First-principles data

When In2SeS [#1] is calculated with rev-vdW-DF2, the ΔE_mix vs. C2/m InSe and C2/m InS is 6.375 meV atom⁻¹. When In4SeS3 [#1] is calculated with LDA (remark: doubtful: it includes the strain energy of another functional's geometry), the ΔE_mix vs. C2/m InSe and C2/m InS is 5.970 meV atom⁻¹. When In4Se3S [#1] is calculated with r2SCAN+D4 (remark: doubtful: it includes the strain energy of another functional's geometry), the ΔE_mix vs. C2/m InSe and C2/m InS is 3.135 meV atom⁻¹.